Calculated properties

formula, symmetry, system, experiment, theory, remark, result
BaMg2(PO4)2, R-3, -, -, r2SCAN meta-GGA, -, phonon cut-off frequency ν_max 1173 cm^-1; mean phonon frequency 477 cm^-1; equivalent Debye temperature for the first phonon frequency moment 915 K; width of the largest phonon bandgap 295 cm^-1; zero-point vibrational energy (ZPVE) 88.7 meV atom⁻¹; specific heat capacity at constant volume cV (T = 298 K) 0.571 J/(g K)
Cu2InAlS4, I-42m, holes, -, HSE06+SOC, -, Seebeck coefficient α for a doping density of 1e+18/cm³ at 600 K 694 uV/K; Seebeck coefficient α for a doping density of 1e+19/cm³ at 600 K 497 uV/K; Seebeck coefficient α for a doping density of 1e+20/cm³ at 600 K 305 uV/K; Seebeck coefficient α for a doping density of 1e+21/cm³ at 600 K 144 uV/K
Ba7Ir(BO3)6, R-3, -, -, r2SCAN meta-GGA, -, vibrational Helmholtz free energy at 50 K 83 meV atom⁻¹; vibrational Helmholtz free energy at 100 K 80 meV atom⁻¹; vibrational Helmholtz free energy at 200 K 69 meV atom⁻¹; vibrational Helmholtz free energy at 298 K 50 meV atom⁻¹; vibrational Helmholtz free energy at 600 K -41 meV atom⁻¹; vibrational Helmholtz free energy at 1000 K -213 meV atom⁻¹
Hf2FePdSb2, I-42d, conduction-band electrons, -, r²SCAN+SOC, "The undoped crystal's own electrons and holes change the coefficient by 10 μV/K or more up to 10¹⁹ per cm³ at 900 K, and the second set's often at heavier doping and lower temperature too. Those values hang on the gap, and on giving electrons and holes the same relaxation time. HSE06 gives these bands a gap of 1.20 eV", Seebeck coefficient α for a doping density of 1e+18/cm³ at 600 K -661 uV/K; Seebeck coefficient α for a doping density of 1e+19/cm³ at 600 K -465 uV/K; Seebeck coefficient α for a doping density of 1e+20/cm³ at 600 K -274 uV/K; Seebeck coefficient α for a doping density of 1e+21/cm³ at 600 K -125 uV/K
MgPt3O6, Cmmm, -, -, HSE06+SOC, -, intrinsic carrier concentration at 600 K 4.4e+15 cm⁻³; intrinsic carrier concentration at 900 K 3.7e+17 cm⁻³
NiP2Se6, C2, conduction-band electrons, -, r²SCAN+SOC, "The undoped crystal's own electrons and holes change the coefficient by 10 μV/K or more up to 10¹⁹ per cm³ at 300 K, up to 10²⁰ at 600 K and up to 10²¹ at 900 K, and the second set's often at heavier doping and lower temperature too. Those values hang on the gap, and on giving electrons and holes the same relaxation time. r2SCAN usually makes a gap too narrow. HSE06 gives these bands a gap of 0.56 eV", Seebeck coefficient α for a doping density of 1e+18/cm³ at 600 K -4 uV/K; Seebeck coefficient α for a doping density of 1e+19/cm³ at 600 K -54 uV/K; Seebeck coefficient α for a doping density of 1e+20/cm³ at 600 K -257 uV/K; Seebeck coefficient α for a doping density of 1e+21/cm³ at 600 K -133 uV/K
Dy3NiGaS7, P63, -, -, r²SCAN and HSE06, -, ε(0) 14.9
NaAlO2, Pna21, -, refractive index = 1.566 (at 589 nm), r2SCAN meta-GGA, -, refractive index for polarisation parallel to the a-axis 1.585; nb 1.570; nc 1.582
Hf3Pd4Bi2Sb2, I-42m, at 600 K, -, r2SCAN meta-GGA, -, κph ∥ a 3.0 W m-1 K-1; lattice contribution to the b-axis thermal conductivity 3.0 W m-1 K-1; κ_lat (c axis) 2.8 W m-1 K-1
CmCl3, P63/m, -, -, r2SCAN meta-GGA, without LO-TO splitting, highest optical phonon frequency at Γ 263 cm^-1
Ba2CuWO6, I4/mmm, -, -, r²SCAN and HSE06, -, ε(0) 22.9
MgMn2F6, R-3, calculated at 300 K, -, r²SCAN+U, -, lattice thermal conductivity 3.0 W m-1 K-1; isotopically pure lattice thermal conductivity 3.1 W m-1 K-1; lattice thermal conductivity at a grain size of 100 nm 2.4 W m-1 K-1; phonon thermal diffusivity Dph 1.3 mm²/s; isochoric heat capacity Cv 2.35 MJ/(m³ K); heat-capacity-weighted relative anharmonic linewidth (% of phonon frequency) 5.7
FePO4·H2O, C2/c, -, -, r²SCAN+U, -, specific heat capacity at constant volume cV (T = 298 K) 0.737 J/(g K)
Ag2GeSeS2, Cmc21, -, -, r2SCAN meta-GGA, -, wavenumber of the highest-lying longitudinal polar phonon 427 cm^-1
K2ZnSb(SH)S3, P-1, conduction-band electrons, -, r²SCAN+SOC, -, peak relaxation-time-normalized power factor at 300 K 9.4 ×10¹⁰ W/(m K² s); peak relaxation-time-normalized power factor at 600 K 14 ×10¹⁰ W/(m K² s); peak relaxation-time-normalized power factor at 900 K 16 ×10¹⁰ W/(m K² s)
BaReH9, Cmcm, -, -, r2SCAN meta-GGA, -, "H a-axis RMS displacement at 298 K 0.203 angstrom; H rms displacement from equilibrium along b, ⟨u_b²⟩^(1/2), at 298 K 0.212 angstrom; u_rms of H along c at 298 K 0.197 angstrom"